{"compound": "amorphous InGaZnO4 generated with a cooling rate of 270 K/ps", "system": "O atom (bonded to 2 In and 2 Zn; 3.83 Å from the defect) at interstitial H (charge -1; as a hydroxyl; nearest metals Zn at 2.4 Å, Zn at 2.4 Å, In at 2.5 Å, Ga at 2.6 Å and In at 2.6 Å)", "method": "r²SCAN", "remark": "not checked against measurements; a learned potential made the glass; metals trap two of the electrons, and in HSE06 such forms are almost never as stable as charge +1; without the cell's charged background, about 0.2 eV higher per unit of positive charge; with the core hole its sign may differ", "O 1s binding energy shift in the initial-state approximation, relative to the O mean in the pristine film [eV]": -0.08, "O 1s BE shift (initial state only, same atom, defective minus pristine) [eV]": -0.32}
{"compound": "non-crystalline In-Ga oxide of metal composition In:Ga = 1:5", "system": "O atom (bonded to 2 In and 1 Ga; to 2 In and 2 Ga without the defect; 3.13 Å from the defect) at an O vacancy (charge +2; the missing O was bonded to 4 Ga; nearest metals Ga at 2.2 Å, Ga at 2.2 Å, Ga at 2.5 Å, Ga at 2.7 Å and Ga at 3.5 Å)", "method": "r²SCAN", "remark": "not checked against measurements; a learned potential made the glass; without the cell's charged background, about 0.2 eV higher per unit of positive charge; with the core hole its sign may differ", "O 1s binding energy shift in the initial-state approximation, relative to the O mean in the pristine film [eV]": -0.40, "O 1s BE shift (initial state only, same atom, defective minus pristine) [eV]": 0.04}
{"compound": "non-crystalline Ga-Zn oxide of metal composition Ga:Zn = 1:1", "system": "O atom (bonded to 1 Ga and 2 Zn; 2.52 Å from the defect) at an O vacancy holding two H (charge +2; as one H on metal and a hydroxyl; the missing O was bonded to 2 Ga and 1 Zn; nearest metals Ga at 1.7 Å, Ga at 2.1 Å, Zn at 2.2 Å, Zn at 3.3 Å and Zn at 3.5 Å)", "method": "r²SCAN", "remark": "not checked against measurements; a learned potential made the glass; without the cell's charged background, about 0.2 eV higher per unit of positive charge; with the core hole its sign may differ", "O 1s binding energy shift in the initial-state approximation, relative to the O mean in the pristine film [eV]": -0.20, "O 1s BE shift (initial state only, same atom, defective minus pristine) [eV]": 0.08}
{"compound": "amorphous Ga2O3", "system": "O atom (bonded to 3 Ga; 3.68 Å from the defect) at an O vacancy holding one H (charge +1; as H on metal; the missing O was bonded to 3 Ga; nearest metals Ga at 1.8 Å, Ga at 1.9 Å, Ga at 2.4 Å, Ga at 3.3 Å and Ga at 3.6 Å)", "method": "r²SCAN", "remark": "not checked against measurements; a learned potential made the glass; without the cell's charged background, about 0.2 eV higher per unit of positive charge; with the core hole its sign may differ", "O 1s binding energy shift in the initial-state approximation, relative to the O mean in the pristine film [eV]": -0.45, "O 1s BE shift (initial state only, same atom, defective minus pristine) [eV]": 0.01}